Relaxed structures from a DFT study of an adlayer of RhCp on Rh(100)

They can include metastable forms and reference structures, such as a clean host or a free molecule. Learned potentials proposed many of the starting structures, and made any amorphous part.

A slab (C15H15Rh83), relaxed in rev-vdW-DF2 with the first 48 atoms held:
113
Lattice="10.7803 0 0 0 10.7803 0 0 0 27.5" pbc="T T F"
Rh 0 0 6
Rh 2.695 0 6
Rh 5.39 0 6
Rh 8.085 0 6
Rh 0 2.695 6
Rh 2.695 2.695 6
Rh 5.39 2.695 6
Rh 8.085 2.695 6
Rh 0 5.39 6
Rh 2.695 5.39 6
Rh 5.39 5.39 6
Rh 8.085 5.39 6
Rh 0 8.085 6
Rh 2.695 8.085 6
Rh 5.39 8.085 6
Rh 8.085 8.085 6
Rh 1.347 1.347 7.906
Rh 4.043 1.347 7.906
Rh 6.738 1.347 7.906
Rh 9.433 1.347 7.906
Rh 1.347 4.043 7.906
Rh 4.043 4.043 7.906
Rh 6.738 4.043 7.906
Rh 9.433 4.043 7.906
Rh 1.347 6.738 7.906
Rh 4.043 6.738 7.906
Rh 6.738 6.738 7.906
Rh 9.433 6.738 7.906
Rh 1.347 9.433 7.906
Rh 4.043 9.433 7.906
Rh 6.738 9.433 7.906
Rh 9.433 9.433 7.906
Rh 0 0 9.811
Rh 2.695 0 9.811
Rh 5.39 0 9.811
Rh 8.085 0 9.811
Rh 0 2.695 9.811
Rh 2.695 2.695 9.811
Rh 5.39 2.695 9.811
Rh 8.085 2.695 9.811
Rh 0 5.39 9.811
Rh 2.695 5.39 9.811
Rh 5.39 5.39 9.811
Rh 8.085 5.39 9.811
Rh 0 8.085 9.811
Rh 2.695 8.085 9.811
Rh 5.39 8.085 9.811
Rh 8.085 8.085 9.811
Rh 1.361 1.339 11.716
Rh 4.046 1.337 11.743
Rh 6.731 1.342 11.708
Rh 9.427 1.352 11.733
Rh 4.04 4.048 11.738
Rh 6.747 4.04 11.727
Rh 9.431 4.038 11.728
Rh 1.344 4.051 11.728
Rh 4.049 6.747 11.746
Rh 6.736 6.746 11.707
Rh 9.435 6.73 11.728
Rh 1.357 6.751 11.733
Rh 1.338 9.431 11.723
Rh 6.731 9.43 11.723
Rh 9.432 9.43 11.736
Rh 4.026 9.428 11.759
Rh 0 0.022 13.538
Rh 8.072 0.002 13.544
Rh 5.428 5.394 13.53
Rh 8.079 8.074 13.543
Rh 2.638 0.05 13.631
Rh 0.008 2.691 13.587
Rh 2.677 2.701 13.568
Rh 5.415 2.698 13.559
Rh 8.079 2.689 13.594
Rh 2.704 5.338 13.598
Rh 8.077 5.398 13.596
Rh 10.767 5.377 13.569
Rh 5.435 8.081 13.583
Rh 10.726 8.096 13.581
Rh 2.644 8.073 13.668
Rh 5.418 10.77 13.659
Rh 9.428 4.049 15.341
Rh 4.072 1.356 15.419
Rh 4.04 9.419 15.37
H 2.376 5.762 15.517
C 2.658 6.857 15.461
H 0.532 7.596 15.62
C 1.608 7.877 15.566
H 5.165 3.962 16.262
C 3.782 7.338 16.298
H 4.673 6.742 16.494
C 2.136 8.921 16.468
C 4.725 3.065 16.695
H 2.534 3.559 16.703
H 1.526 9.751 16.822
C 3.327 2.85 16.926
H 6.5 1.722 17.023
C 5.43 1.885 17.098
H 0.497 2.578 17.126
C 3.333 8.439 17.098
H 8.687 1.891 17.216
C 9.064 2.91 17.219
C 10.446 3.274 17.18
C 8.29 4.116 17.243
C 10.531 4.702 17.181
C 9.198 5.225 17.214
H 0.663 5.294 17.156
H 8.922 6.277 17.212
H 7.207 4.185 17.289
C 3.164 1.539 17.467
C 4.467 0.941 17.577
H 2.225 1.079 17.764
H 3.77 8.784 18.035
H 4.699 10.752 18.006

A slab (C15H15Rh83), relaxed in rev-vdW-DF2 with the first 48 atoms held:
113
Lattice="10.7803 0 0 0 10.7803 0 0 0 27.5" pbc="T T F"
Rh 0 0 6
Rh 2.695 0 6
Rh 5.39 0 6
Rh 8.085 0 6
Rh 0 2.695 6
Rh 2.695 2.695 6
Rh 5.39 2.695 6
Rh 8.085 2.695 6
Rh 0 5.39 6
Rh 2.695 5.39 6
Rh 5.39 5.39 6
Rh 8.085 5.39 6
Rh 0 8.085 6
Rh 2.695 8.085 6
Rh 5.39 8.085 6
Rh 8.085 8.085 6
Rh 1.347 1.347 7.906
Rh 4.043 1.347 7.906
Rh 6.738 1.347 7.906
Rh 9.433 1.347 7.906
Rh 1.347 4.043 7.906
Rh 4.043 4.043 7.906
Rh 6.738 4.043 7.906
Rh 9.433 4.043 7.906
Rh 1.347 6.738 7.906
Rh 4.043 6.738 7.906
Rh 6.738 6.738 7.906
Rh 9.433 6.738 7.906
Rh 1.347 9.433 7.906
Rh 4.043 9.433 7.906
Rh 6.738 9.433 7.906
Rh 9.433 9.433 7.906
Rh 0 0 9.811
Rh 2.695 0 9.811
Rh 5.39 0 9.811
Rh 8.085 0 9.811
Rh 0 2.695 9.811
Rh 2.695 2.695 9.811
Rh 5.39 2.695 9.811
Rh 8.085 2.695 9.811
Rh 0 5.39 9.811
Rh 2.695 5.39 9.811
Rh 5.39 5.39 9.811
Rh 8.085 5.39 9.811
Rh 0 8.085 9.811
Rh 2.695 8.085 9.811
Rh 5.39 8.085 9.811
Rh 8.085 8.085 9.811
Rh 1.357 1.345 11.706
Rh 4.04 1.341 11.723
Rh 6.733 1.341 11.708
Rh 9.431 1.357 11.726
Rh 1.341 4.045 11.727
Rh 4.04 4.042 11.736
Rh 6.744 4.037 11.735
Rh 9.429 4.041 11.728
Rh 1.362 6.747 11.733
Rh 4.042 6.729 11.723
Rh 9.441 6.734 11.728
Rh 6.73 6.751 11.716
Rh 1.357 9.439 11.746
Rh 6.728 9.436 11.742
Rh 9.438 9.43 11.738
Rh 4.039 9.416 11.759
Rh 0.005 0.037 13.53
Rh 2.685 2.688 13.543
Rh 5.393 2.682 13.544
Rh 5.413 5.391 13.539
Rh 2.692 0.045 13.584
Rh 8.089 0.026 13.558
Rh 0.01 2.687 13.594
Rh 8.081 2.69 13.597
Rh 2.707 5.336 13.582
Rh 8.084 5.398 13.59
Rh 10.769 5.378 13.566
Rh 5.442 8.029 13.63
Rh 8.092 8.067 13.569
Rh 10.729 8.094 13.596
Rh 5.381 0.028 13.659
Rh 2.683 8.036 13.668
Rh 9.451 4.039 15.342
Rh 4.033 9.428 15.37
Rh 6.749 9.466 15.418
H 0.383 7.761 15.519
C 1.477 8.041 15.466
H 2.217 5.914 15.616
C 2.497 6.991 15.562
H 9.354 10.575 16.25
C 1.96 9.161 16.307
C 3.546 7.516 16.462
H 1.364 10.05 16.51
H 8.964 7.944 16.701
C 8.46 10.132 16.686
H 4.379 6.905 16.806
C 8.251 8.733 16.923
H 7.111 1.122 17.012
C 7.278 0.052 17.09
H 10.751 6.049 17.122
C 3.065 8.708 17.099
C 9.562 2.901 17.244
H 0.944 3.525 17.152
C 10.674 3.805 17.184
C 8.729 5.062 17.202
C 10.156 5.14 17.163
H 8.036 5.897 17.168
H 9.627 1.819 17.29
H 7.34 3.308 17.282
C 8.359 3.682 17.253
C 6.943 8.566 17.468
C 6.34 9.867 17.576
H 6.488 7.625 17.767
H 3.414 9.141 18.038
H 5.37 10.095 18.007

A slab (C20H20Rh84), relaxed in rev-vdW-DF2 with the first 48 atoms held:
124
Lattice="10.7803 0 0 0 10.7803 0 0 0 27.5" pbc="T T F"
Rh 0 0 6
Rh 2.695 0 6
Rh 5.39 0 6
Rh 8.085 0 6
Rh 0 2.695 6
Rh 2.695 2.695 6
Rh 5.39 2.695 6
Rh 8.085 2.695 6
Rh 0 5.39 6
Rh 2.695 5.39 6
Rh 5.39 5.39 6
Rh 8.085 5.39 6
Rh 0 8.085 6
Rh 2.695 8.085 6
Rh 5.39 8.085 6
Rh 8.085 8.085 6
Rh 1.347 1.347 7.906
Rh 4.043 1.347 7.906
Rh 6.738 1.347 7.906
Rh 9.433 1.347 7.906
Rh 1.347 4.043 7.906
Rh 4.043 4.043 7.906
Rh 6.738 4.043 7.906
Rh 9.433 4.043 7.906
Rh 1.347 6.738 7.906
Rh 4.043 6.738 7.906
Rh 6.738 6.738 7.906
Rh 9.433 6.738 7.906
Rh 1.347 9.433 7.906
Rh 4.043 9.433 7.906
Rh 6.738 9.433 7.906
Rh 9.433 9.433 7.906
Rh 0 0 9.811
Rh 2.695 0 9.811
Rh 5.39 0 9.811
Rh 8.085 0 9.811
Rh 0 2.695 9.811
Rh 2.695 2.695 9.811
Rh 5.39 2.695 9.811
Rh 8.085 2.695 9.811
Rh 0 5.39 9.811
Rh 2.695 5.39 9.811
Rh 5.39 5.39 9.811
Rh 8.085 5.39 9.811
Rh 0 8.085 9.811
Rh 2.695 8.085 9.811
Rh 5.39 8.085 9.811
Rh 8.085 8.085 9.811
Rh 1.364 1.34 11.714
Rh 4.044 1.343 11.729
Rh 6.723 1.334 11.726
Rh 9.431 1.35 11.729
Rh 1.337 4.049 11.724
Rh 4.038 4.048 11.739
Rh 6.737 4.038 11.73
Rh 9.428 4.038 11.726
Rh 4.046 6.74 11.727
Rh 9.442 6.73 11.724
Rh 1.36 6.752 11.73
Rh 6.731 6.751 11.716
Rh 1.347 9.436 11.725
Rh 6.732 9.432 11.728
Rh 9.436 9.43 11.737
Rh 4.042 9.431 11.762
Rh 0.007 0.027 13.533
Rh 2.665 2.71 13.548
Rh 5.414 5.394 13.534
Rh 2.676 0.046 13.624
Rh 8.085 0.007 13.57
Rh 0.001 2.693 13.589
Rh 5.393 2.689 13.582
Rh 8.075 2.685 13.578
Rh 2.703 5.35 13.588
Rh 8.081 5.393 13.581
Rh 10.761 5.373 13.576
Rh 2.672 8.08 13.65
Rh 5.442 8.063 13.624
Rh 8.098 8.056 13.551
Rh 10.734 8.097 13.589
Rh 5.422 0.03 13.72
Rh 9.432 4.037 15.348
C 2.543 6.883 15.442
Rh 4.04 9.412 15.414
Rh 3.974 1.38 15.473
H 2.196 5.813 15.497
H 0.44 7.666 15.546
C 1.527 7.944 15.487
Rh 6.787 9.392 15.463
H 2.413 3.795 16.099
H 9.562 9.997 16.25
C 3.637 7.328 16.329
H 8.768 7.414 16.357
C 2.053 8.977 16.408
C 3.002 3.03 16.598
H 5.075 3.901 16.6
H 4.494 6.697 16.557
C 8.634 9.636 16.691
H 1.457 9.827 16.738
H 7.271 2.731 16.763
C 8.217 8.264 16.752
C 4.41 3.083 16.872
H 1.47 1.444 17.013
C 8.17 3.292 17.003
H 7.419 5.404 17.024
H 9.768 1.706 17.106
C 2.5 1.783 17.089
C 8.253 4.715 17.124
C 3.197 8.45 17.1
C 9.493 2.757 17.155
C 9.623 5.061 17.349
C 7.609 10.439 17.28
H 7.638 0.736 17.388
C 10.388 3.854 17.37
C 6.931 8.225 17.37
C 4.773 1.878 17.543
H 10.021 6.061 17.504
H 0.675 3.785 17.555
H 6.346 7.334 17.578
C 3.595 1.071 17.672
C 6.552 9.571 17.692
H 5.756 1.627 17.925
H 3.595 8.769 18.065
H 3.528 0.119 18.187
H 5.646 9.872 18.207

A slab (C20H20Rh84), relaxed in rev-vdW-DF2 with the first 48 atoms held:
124
Lattice="10.7803 0 0 0 10.7803 0 0 0 27.5" pbc="T T F"
Rh 0 0 6
Rh 2.695 0 6
Rh 5.39 0 6
Rh 8.085 0 6
Rh 0 2.695 6
Rh 2.695 2.695 6
Rh 5.39 2.695 6
Rh 8.085 2.695 6
Rh 0 5.39 6
Rh 2.695 5.39 6
Rh 5.39 5.39 6
Rh 8.085 5.39 6
Rh 0 8.085 6
Rh 2.695 8.085 6
Rh 5.39 8.085 6
Rh 8.085 8.085 6
Rh 1.347 1.347 7.906
Rh 4.043 1.347 7.906
Rh 6.738 1.347 7.906
Rh 9.433 1.347 7.906
Rh 1.347 4.043 7.906
Rh 4.043 4.043 7.906
Rh 6.738 4.043 7.906
Rh 9.433 4.043 7.906
Rh 1.347 6.738 7.906
Rh 4.043 6.738 7.906
Rh 6.738 6.738 7.906
Rh 9.433 6.738 7.906
Rh 1.347 9.433 7.906
Rh 4.043 9.433 7.906
Rh 6.738 9.433 7.906
Rh 9.433 9.433 7.906
Rh 0 0 9.811
Rh 2.695 0 9.811
Rh 5.39 0 9.811
Rh 8.085 0 9.811
Rh 0 2.695 9.811
Rh 2.695 2.695 9.811
Rh 5.39 2.695 9.811
Rh 8.085 2.695 9.811
Rh 0 5.39 9.811
Rh 2.695 5.39 9.811
Rh 5.39 5.39 9.811
Rh 8.085 5.39 9.811
Rh 0 8.085 9.811
Rh 2.695 8.085 9.811
Rh 5.39 8.085 9.811
Rh 8.085 8.085 9.811
Rh 4.058 1.341 11.714
Rh 6.738 1.343 11.729
Rh 9.418 1.335 11.726
Rh 1.346 1.35 11.729
Rh 1.342 4.038 11.726
Rh 4.032 4.05 11.724
Rh 6.733 4.048 11.739
Rh 9.431 4.039 11.73
Rh 1.357 6.731 11.724
Rh 6.741 6.741 11.727
Rh 4.055 6.752 11.73
Rh 9.425 6.752 11.717
Rh 1.351 9.43 11.737
Rh 4.043 9.436 11.725
Rh 9.427 9.433 11.728
Rh 6.737 9.432 11.762
Rh 2.702 0.027 13.532
Rh 5.359 2.711 13.547
Rh 8.11 5.394 13.534
Rh -0.001 0.009 13.569
Rh 5.37 0.045 13.623
Rh 2.694 2.694 13.591
Rh 8.086 2.69 13.582
Rh 10.769 2.686 13.577
Rh 2.676 5.374 13.577
Rh 5.397 5.35 13.588
Rh 10.775 5.395 13.579
Rh 0.013 8.057 13.552
Rh 2.65 8.096 13.586
Rh 8.138 8.065 13.626
Rh 8.116 0.033 13.72
Rh 5.367 8.08 13.652
Rh 1.344 4.044 15.348
C 5.252 6.88 15.443
Rh 6.736 9.414 15.414
Rh 6.66 1.383 15.472
H 4.91 5.808 15.499
C 4.232 7.938 15.493
Rh 9.481 9.402 15.465
H 3.147 7.658 15.551
H 5.045 3.769 16.09
H 1.47 10.054 16.242
C 6.346 7.328 16.328
H 0.718 7.457 16.355
C 4.756 8.97 16.415
C 5.652 3.017 16.59
H 7.706 3.931 16.591
H 7.207 6.7 16.553
H 9.929 2.77 16.737
C 0.154 8.299 16.748
C 0.549 9.678 16.687
H 4.157 9.816 16.749
C 7.058 3.101 16.864
H 4.152 1.403 17.011
C 0.052 3.318 16.989
H 10.11 5.441 16.996
H 1.629 1.713 17.113
C 5.175 1.762 17.085
C 0.152 4.741 17.109
C 5.905 8.446 17.103
C 1.366 2.767 17.157
C 10.294 10.466 17.28
H 10.305 0.763 17.39
C 2.273 3.852 17.384
C 1.524 5.07 17.351
C 9.65 8.241 17.372
C 7.446 1.905 17.54
H 1.932 6.065 17.509
H 3.336 3.768 17.585
H 9.08 7.341 17.584
C 6.285 1.074 17.67
C 9.252 9.581 17.695
H 8.434 1.676 17.923
H 6.305 8.765 18.067
H 6.238 0.122 18.187
H 8.342 9.869 18.213

A slab (C20H20Rh84), relaxed in rev-vdW-DF2 with the first 48 atoms held:
124
Lattice="10.7803 0 0 0 10.7803 0 0 0 27.5" pbc="T T F"
Rh 0 0 6
Rh 2.695 0 6
Rh 5.39 0 6
Rh 8.085 0 6
Rh 0 2.695 6
Rh 2.695 2.695 6
Rh 5.39 2.695 6
Rh 8.085 2.695 6
Rh 0 5.39 6
Rh 2.695 5.39 6
Rh 5.39 5.39 6
Rh 8.085 5.39 6
Rh 0 8.085 6
Rh 2.695 8.085 6
Rh 5.39 8.085 6
Rh 8.085 8.085 6
Rh 1.347 1.347 7.906
Rh 4.043 1.347 7.906
Rh 6.738 1.347 7.906
Rh 9.433 1.347 7.906
Rh 1.347 4.043 7.906
Rh 4.043 4.043 7.906
Rh 6.738 4.043 7.906
Rh 9.433 4.043 7.906
Rh 1.347 6.738 7.906
Rh 4.043 6.738 7.906
Rh 6.738 6.738 7.906
Rh 9.433 6.738 7.906
Rh 1.347 9.433 7.906
Rh 4.043 9.433 7.906
Rh 6.738 9.433 7.906
Rh 9.433 9.433 7.906
Rh 0 0 9.811
Rh 2.695 0 9.811
Rh 5.39 0 9.811
Rh 8.085 0 9.811
Rh 0 2.695 9.811
Rh 2.695 2.695 9.811
Rh 5.39 2.695 9.811
Rh 8.085 2.695 9.811
Rh 0 5.39 9.811
Rh 2.695 5.39 9.811
Rh 5.39 5.39 9.811
Rh 8.085 5.39 9.811
Rh 0 8.085 9.811
Rh 2.695 8.085 9.811
Rh 5.39 8.085 9.811
Rh 8.085 8.085 9.811
Rh 4.047 1.347 11.728
Rh 9.43 1.344 11.727
Rh 1.342 1.352 11.738
Rh 4.05 4.027 11.713
Rh 6.735 4.042 11.725
Rh 9.418 4.03 11.73
Rh 1.341 4.053 11.724
Rh 1.352 6.743 11.726
Rh 4.039 6.739 11.729
Rh 6.74 6.734 11.736
Rh 9.44 6.729 11.724
Rh 1.352 9.434 11.73
Rh 4.055 9.448 11.726
Rh 6.738 9.439 11.727
Rh 9.419 9.44 11.717
Rh 6.74 1.348 11.762
Rh 2.679 2.727 13.546
Rh 5.363 5.383 13.532
Rh 10.777 10.756 13.534
Rh 0.04 2.688 13.587
Rh 5.345 2.715 13.623
Rh 0.016 5.408 13.576
Rh 2.697 5.391 13.591
Rh 8.075 5.436 13.585
Rh 2.704 8.095 13.58
Rh 5.38 8.085 13.566
Rh 8.113 8.072 13.553
Rh 10.776 8.09 13.579
Rh 8.107 10.727 13.625
Rh 2.701 10.779 13.583
Rh 8.091 2.72 13.655
Rh 5.358 10.749 13.717
Rh 1.348 6.739 15.349
Rh 6.756 1.347 15.413
C 9.291 2.827 15.447
Rh 4.01 1.424 15.472
H 10.364 3.165 15.502
C 8.236 3.847 15.501
Rh 6.765 9.382 15.461
H 8.512 4.932 15.553
H 1.62 3.038 16.073
H 6.068 6.624 16.229
C 8.842 1.729 16.327
C 7.203 3.322 16.422
H 8.671 7.341 16.384
H 9.468 0.865 16.548
H 1.459 0.382 16.594
C 2.371 2.436 16.579
C 6.449 7.54 16.679
H 6.359 3.921 16.758
C 7.831 7.917 16.764
H 2.555 8.945 16.789
C 2.289 1.032 16.864
H 3.982 3.942 16.99
C 2.02 8.028 17.017
H 10.666 8.711 16.987
C 7.725 2.17 17.105
C 3.625 2.918 17.073
C 0.598 7.901 17.108
H 3.652 6.481 17.164
C 2.593 6.724 17.184
C 0.29 6.521 17.33
H 4.586 8.596 17.336
C 5.666 8.588 17.255
C 1.521 5.795 17.38
C 7.898 9.201 17.386
C 3.482 0.652 17.546
H 10.081 6.091 17.463
H 1.62 4.731 17.572
H 8.801 9.76 17.612
C 4.311 1.814 17.669
C 6.558 9.618 17.685
H 3.711 10.447 17.941
H 7.405 1.766 18.067
H 5.263 1.867 18.188
H 6.274 10.532 18.197

A slab (C20H20Rh84), relaxed in rev-vdW-DF2 with the first 48 atoms held:
124
Lattice="10.7803 0 0 0 10.7803 0 0 0 27.5" pbc="T T F"
Rh 0 0 6
Rh 2.695 0 6
Rh 5.39 0 6
Rh 8.085 0 6
Rh 0 2.695 6
Rh 2.695 2.695 6
Rh 5.39 2.695 6
Rh 8.085 2.695 6
Rh 0 5.39 6
Rh 2.695 5.39 6
Rh 5.39 5.39 6
Rh 8.085 5.39 6
Rh 0 8.085 6
Rh 2.695 8.085 6
Rh 5.39 8.085 6
Rh 8.085 8.085 6
Rh 1.347 1.347 7.906
Rh 4.043 1.347 7.906
Rh 6.738 1.347 7.906
Rh 9.433 1.347 7.906
Rh 1.347 4.043 7.906
Rh 4.043 4.043 7.906
Rh 6.738 4.043 7.906
Rh 9.433 4.043 7.906
Rh 1.347 6.738 7.906
Rh 4.043 6.738 7.906
Rh 6.738 6.738 7.906
Rh 9.433 6.738 7.906
Rh 1.347 9.433 7.906
Rh 4.043 9.433 7.906
Rh 6.738 9.433 7.906
Rh 9.433 9.433 7.906
Rh 0 0 9.811
Rh 2.695 0 9.811
Rh 5.39 0 9.811
Rh 8.085 0 9.811
Rh 0 2.695 9.811
Rh 2.695 2.695 9.811
Rh 5.39 2.695 9.811
Rh 8.085 2.695 9.811
Rh 0 5.39 9.811
Rh 2.695 5.39 9.811
Rh 5.39 5.39 9.811
Rh 8.085 5.39 9.811
Rh 0 8.085 9.811
Rh 2.695 8.085 9.811
Rh 5.39 8.085 9.811
Rh 8.085 8.085 9.811
Rh 1.353 1.344 11.725
Rh 4.039 1.339 11.71
Rh 6.748 1.352 11.703
Rh 9.453 1.351 11.72
Rh 1.337 4.043 11.738
Rh 4.02 4.044 11.737
Rh 6.725 4.043 11.724
Rh 9.428 4.043 11.732
Rh 1.352 6.741 11.725
Rh 4.04 6.746 11.71
Rh 6.751 6.731 11.706
Rh 9.452 6.735 11.723
Rh 1.346 9.433 11.74
Rh 4.036 9.433 11.744
Rh 6.71 9.431 11.728
Rh 9.421 9.433 11.719
Rh 5.406 0.033 13.635
Rh 10.709 0.042 13.566
Rh 8.015 2.643 13.56
Rh 2.704 2.679 13.622
Rh 5.381 2.67 13.552
Rh 2.705 5.407 13.623
Rh 5.378 5.413 13.56
Rh 8.014 5.439 13.57
Rh 10.709 8.046 13.57
Rh 5.406 8.051 13.635
Rh 8.075 8.087 13.555
Rh 8.075 10.777 13.555
Rh 2.651 0.027 13.677
Rh 10.727 2.692 13.675
Rh 10.727 5.394 13.679
Rh 2.652 8.059 13.676
C 1.451 8.683 15.345
H 8.556 2.743 15.444
C 9.564 3.282 15.371
Rh 1.42 4.045 15.4
Rh 4.104 4.031 15.414
C 9.543 4.792 15.36
H 8.513 5.295 15.448
H 0.425 8.175 15.442
Rh 4.118 9.433 15.383
Rh 6.806 9.434 15.429
C 1.464 10.189 15.357
H 0.451 10.718 15.447
C 10.524 2.905 16.427
H 6.837 3.741 16.431
C 10.502 5.207 16.403
C 2.415 8.269 16.38
C 2.43 10.572 16.404
H 9.53 9.515 16.539
H 2.576 0.825 16.717
H 10.631 6.242 16.721
H 2.556 7.227 16.664
H 10.665 1.879 16.769
C 5.821 3.847 16.801
H 5.104 1.719 16.891
H 5.579 6.075 16.943
C 8.496 9.472 16.872
H 8.104 7.258 17
H 7.941 0.866 17.073
C 4.908 2.773 17.066
C 0.178 4.069 17.138
C 5.158 5.084 17.09
C 7.742 8.277 17.116
C 2.871 9.409 17.115
C 7.657 10.6 17.153
C 3.681 3.348 17.525
C 3.837 4.777 17.535
C 6.434 8.667 17.535
C 6.382 10.101 17.56
H 5.626 8.004 17.831
H 2.801 2.803 17.856
H 3.084 5.492 17.86
H 5.536 10.695 17.893
H 0.68 4.087 18.107
H 3.378 9.395 18.082

A slab (C25H25Rh85), relaxed in rev-vdW-DF2 with the first 48 atoms held:
135
Lattice="10.7803 0 0 0 10.7803 0 0 0 27.5" pbc="T T F"
Rh 0 0 6
Rh 2.695 0 6
Rh 5.39 0 6
Rh 8.085 0 6
Rh 0 2.695 6
Rh 2.695 2.695 6
Rh 5.39 2.695 6
Rh 8.085 2.695 6
Rh 0 5.39 6
Rh 2.695 5.39 6
Rh 5.39 5.39 6
Rh 8.085 5.39 6
Rh 0 8.085 6
Rh 2.695 8.085 6
Rh 5.39 8.085 6
Rh 8.085 8.085 6
Rh 1.347 1.347 7.906
Rh 4.043 1.347 7.906
Rh 6.738 1.347 7.906
Rh 9.433 1.347 7.906
Rh 1.347 4.043 7.906
Rh 4.043 4.043 7.906
Rh 6.738 4.043 7.906
Rh 9.433 4.043 7.906
Rh 1.347 6.738 7.906
Rh 4.043 6.738 7.906
Rh 6.738 6.738 7.906
Rh 9.433 6.738 7.906
Rh 1.347 9.433 7.906
Rh 4.043 9.433 7.906
Rh 6.738 9.433 7.906
Rh 9.433 9.433 7.906
Rh 0 0 9.811
Rh 2.695 0 9.811
Rh 5.39 0 9.811
Rh 8.085 0 9.811
Rh 0 2.695 9.811
Rh 2.695 2.695 9.811
Rh 5.39 2.695 9.811
Rh 8.085 2.695 9.811
Rh 0 5.39 9.811
Rh 2.695 5.39 9.811
Rh 5.39 5.39 9.811
Rh 8.085 5.39 9.811
Rh 0 8.085 9.811
Rh 2.695 8.085 9.811
Rh 5.39 8.085 9.811
Rh 8.085 8.085 9.811
Rh 4.042 1.345 11.731
Rh 6.747 1.327 11.706
Rh 9.441 1.349 11.726
Rh 1.362 1.361 11.697
Rh 1.351 4.045 11.738
Rh 6.743 4.028 11.732
Rh 4.049 4.068 11.742
Rh 9.428 4.05 11.731
Rh 1.348 6.742 11.746
Rh 4.038 6.742 11.729
Rh 6.729 6.731 11.735
Rh 9.433 6.736 11.729
Rh 1.338 9.428 11.719
Rh 4.04 9.425 11.727
Rh 6.742 9.428 11.716
Rh 9.438 9.425 11.729
Rh 2.688 10.767 13.542
Rh 8.098 0.011 13.562
Rh 10.766 0.06 13.611
Rh 0.009 2.693 13.567
Rh 2.654 2.72 13.571
Rh 5.381 2.661 13.586
Rh 8.135 2.656 13.599
Rh -0.001 5.396 13.573
Rh 2.709 5.429 13.612
Rh 5.378 5.423 13.637
Rh 2.684 8.095 13.641
Rh 5.391 8.066 13.589
Rh 8.082 8.072 13.572
Rh 5.424 10.702 13.593
Rh 8.051 5.386 13.659
Rh 0.003 8.054 13.679
C 5.355 1.369 15.335
Rh 1.329 9.584 15.345
H 3.204 1.986 15.412
C 4.26 2.349 15.398
Rh 6.694 3.968 15.376
Rh 9.41 4.046 15.445
Rh 9.409 9.451 15.376
H 5.08 0.268 15.479
Rh 4.055 6.82 15.451
H 1.434 1.398 16.018
H 6.771 9.582 16.005
C 6.42 1.915 16.218
H 8.128 7.28 16.24
H 7.342 1.375 16.41
C 4.668 3.366 16.361
H 1.385 4.144 16.374
H 10.658 6.387 16.632
C 1.588 0.592 16.736
H 3.988 4.144 16.673
C 7.596 9.422 16.701
C 0.38 4.191 16.786
C 8.315 8.174 16.84
H 4.035 9.393 16.779
C 10.362 5.379 16.917
C 5.86 2.956 17.034
H 1.788 7.869 17.027
C 4.003 8.337 17.022
C 2.818 7.532 17.139
H 10.24 10.712 17.07
C 0.531 10.505 17.227
H 10.721 2.052 17.326
C 10.393 3.081 17.264
C 5.124 7.505 17.322
H 6.162 7.811 17.343
C 9.088 4.984 17.442
C 3.219 6.211 17.497
H 3.615 1.033 17.58
C 4.64 6.205 17.615
C 2.669 0.497 17.651
C 9.12 3.565 17.654
H 2.547 5.382 17.698
H 8.258 5.642 17.68
H 5.264 5.366 17.904
C 7.8 10.158 17.916
H 6.216 3.309 18.003
H 8.328 2.958 18.082
C 8.955 8.204 18.116
H 7.361 0.342 18.16
C 1.022 9.905 18.441
H 9.608 7.434 18.52
C 2.308 10.387 18.686
C 8.611 9.401 18.77
H 0.488 9.181 19.047
H 2.949 10.088 19.515
H 8.958 9.713 19.754
